Ba5Nb2O9 (P63/mmc) | DFT-HSE06 | formation energy: -2.8 eV/atom
Tl2GeTe3 (Pnma) | DFT-r2SCAN | shear modulus: 8 GPa | Young's modulus: 22 GPa
Ni2Al3Ge (Pn-3m) | DFT-r2SCAN | width of the hyperbolic range of photon energy: 0.00 eV | chroma C*: 7 | lightness L*: 75 | redness a*: -1 | yellowness b*: -7 | least plasma energy over polarisations: 6.35 eV
Nb12SnGe3 (P-1), (2-10) surface | DFT-r2SCAN | surface energy: 1.9 J/m2
Ba2SnSbO6 (Fm-3m) | DFT-r2SCAN | least plasma energy over polarisations: 3.66 eV | ratio of the second-greatest to the greatest of the three principal plasma energies: 1 | share of sunlight that a flat surface absorbs: 59 % | transmittance of daylight through a film 200 nm thick: 41 % | plasmonic quality −ε1/ε2 at 555 nm: 0.00 | reflectance at 555 nm: 1 %
HfZrAl₆ (#139), spin-orbit: if heavy | the Boltzmann equation for a metal (on r²SCAN's electron-phonon coupling, with PBEsol's spin-orbit correction) | phonon-limited resistivity at 300 K in r2SCAN, with any correction for spin-orbit coupling: 13.68 μΩ cm | phonon-limited resistivity at 300 K along the best direction: 10.82 μΩ cm | ratio of the highest to the lowest resistivity by direction: 2.69 | mean free path of electrons at 300 K in r2SCAN, with any correction for spin-orbit coupling: 17.9 nm | Drude lifetime of the electrons at 300 K in r2SCAN, with any correction for spin-orbit coupling: 25.4 fs | resistivity at 300 K of a square wire 8 nm wide in r2SCAN, with any correction for spin-orbit coupling: 34.1 μΩ cm
InCrTe₂ (#164) | DFT-r2SCAN | density: 6.23 g/cm³ | energy above competing phases: 76 meV/atom | cohesive energy: 2.97 eV/atom | states at Fermi level: 0.31 per eV per atom
Sr₂Bi₂ZnTi₃O₁₂ (#8) | DFT-r2SCAN | magnetic moment: 0.0 μB/atom
LaPd₂PtB (#99) | DFT-r2SCAN | phonon-limited resistivity at 300 K along the best direction in r2SCAN: 10.77 μΩ cm | ratio of the highest to the lowest resistivity by direction in r2SCAN: 1.42 | phonon-limited resistivity at 77 K by Ziman's formula in r2SCAN: 2.33 μΩ cm | rise of the phonon-limited resistivity with temperature at 300 K in r2SCAN: 0.377 % per K | Drude lifetime of the electrons at 300 K: 25.6 fs | plasma energy in r2SCAN: 3.77 eV
Mo₂IrB₃ (#63) | r²SCAN+rVV10 | volume: 10 Å³/atom
CuAu-ordered CuInSe₂ | DFT-r2SCAN | magnetic moment: 0.0 μB/atom
AuInSiTe4 (P222) | phonons at Γ and the response to a field (r²SCAN) | static permittivity, as AMSET was given it: 14.2 | polar phonon's effective energy: 12 meV
ScMgRhSn (#216), (100) face | DFT-PBEsol | work function: 3.5 eV
AlSiCN (Pmn21) | DFT-r2SCAN | lattice thermal conductivity along a at 300 K by the Boltzmann equation in r2SCAN: 298.48 W/(m K) | lattice thermal conductivity along b at 300 K by the Boltzmann equation in r2SCAN: 202.36 W/(m K) | lattice thermal conductivity along c at 300 K by the Boltzmann equation in r2SCAN: 250.00 W/(m K) | free path beyond which half of the heat is carried at 300 K by the Boltzmann equation in r2SCAN: 621.3 nm | mean lattice thermal conductivity with one isotope of each element at 300 K by the Boltzmann equation in r2SCAN: 257.11 W/(m K) | share of the heat-carrying phonons' scattering that is by four-phonon collisions at 300 K by the Boltzmann equation in r2SCAN: 1.6 %
MgNiGeO₄ (#74), temperature: 300 | r²SCAN+U+rVV10 | share of the heat-carrying phonons' scattering that is by four-phonon collisions at 300 K by the Boltzmann equation in r2SCAN+U: 2.6 % | free path beyond which half of the heat is carried at 300 K by the Boltzmann equation in r2SCAN+U: 151.2 nm
Ba₃Y₄O₉ (#167), (10-14) face | DFT-r2SCAN | surface energy: 0.9 J/m2
Cs₄CuCdSnAs (#51) | DFT-HSE06 | calculated least direct gap: 0.90 eV | calculated band gap with spin-orbit coupling: 0.91 eV
Pd₂Ga₃Ge (#115), spin-orbit: if heavy | DFT-r2SCAN | logarithmic mean energy of the phonons that couple in r2SCAN, with any correction for spin-orbit coupling: 8.8 meV | London penetration depth without defects in r2SCAN, with any correction for spin-orbit coupling: 37 nm | coherence length without defects in r2SCAN, with any correction for spin-orbit coupling: 285 nm | spread of the superconducting gap over the Fermi surface in r2SCAN, with any correction for spin-orbit coupling: 29 % | product of λ and the phonons' mean square energy in r2SCAN, with any correction for spin-orbit coupling: 117 meV²
wurtzite InN (#186) | r²SCAN+rVV10 | density: 6.92 g/cm³ | energy above competing phases: -128 meV/atom | cohesive energy: 3.87 eV/atom [lab value: density = 6810 kg/m³ (wurtzite, 300 K), cohesive energy = 3.86 eV per atom (heats of formation)]
NiO (#225), temperature: 300 | Boltzmann equation in r²SCAN+U | mean width of the phonons, as a share of their frequency, at 300 K by the Boltzmann equation in r2SCAN+U: 1.29 % | share of the lattice thermal conductivity that is tunnelling between modes at 300 K by the Boltzmann equation in r2SCAN+U: 0.33 %
ZrTa4N6 (P6322) | DFT-r2SCAN | density: 11.98 g/cm³ | energy above competing phases: -39 meV/atom | cohesive energy: 7.50 eV/atom | states at Fermi level: 0.03 per eV per atom
CaIr6Si4 (P-6m2) | r²SCAN, Reuss's bound at 300 K | Reuss bulk modulus at 300 K by r2SCAN: 239.0 GPa
Pt₆HfO₈ (#225) | DFT-r2SCAN | shear modulus: 42 GPa | Young's modulus: 118 GPa
ZnPt₃O₇ (#148), temperature: 300 | Boltzmann equation in r²SCAN | mean lattice thermal conductivity at 300 K by the Boltzmann equation in r2SCAN: 48.83 W/(m K) | lattice thermal conductivity in r2SCAN at 300 K in the worst direction: 7.78 W/(m K) | ratio of the lattice thermal conductivity in r2SCAN at 300 K in the best direction to that in the worst: 8.9 | mean width of the phonons, as a share of their frequency, in r2SCAN at 300 K: 0.5 % | share of the lattice thermal conductivity that is tunnelling between modes at 300 K by the Boltzmann equation in r2SCAN: 1.00 %